Simulation summary

[PET-OMat-S (machine-learned potential)] InAl2N3 (#119): volume = 12.3 Å³/atom